First-principles data

1. cubic zinc-blende AlN with 4.17% of the cations substituted by Li and 8.33% by Hf, stress-free, one quasi-random Al42Hf4Li2N48 cell: r²SCAN+rVV10 mean atomic charge of Al from Bader analysis 2.49 e, mean atomic charge of Li from Bader analysis 0.87 e, mean atomic charge of Hf from Bader analysis 2.29 e, mean atomic charge of N from Bader analysis -2.40 e
2. layered hexagonal AlN alloyed with Mg and Zr (16.7% and 16.7% of the cation sublattice, respectively), flat layers imposed, clamped to the wurtzite phase's (0001) plane at 0% biaxial strain, one quasi-random Al32Mg8Zr8N48 cell: r²SCAN+rVV10 mean atomic charge of Al from Bader analysis 2.52 e, mean atomic charge of Mg from Bader analysis 1.70 e, mean atomic charge of Zr from Bader analysis 2.28 e, mean atomic charge of N from Bader analysis -2.34 e
3. antipolar orthorhombic (Pbca) Hf0.5Zr0.5O2 with Al on 3.12% of the cation sites and P on 3.12% of the cation sites, stress-free, one quasi-random Hf15Zr15AlPO64 cell: r²SCAN+rVV10 mean atomic charge of Al from Bader analysis 2.60 e, mean atomic charge of Hf from Bader analysis 2.73 e, mean atomic charge of Zr from Bader analysis 2.69 e, mean atomic charge of P from Bader analysis 3.83 e, mean atomic charge of O from Bader analysis -1.37 e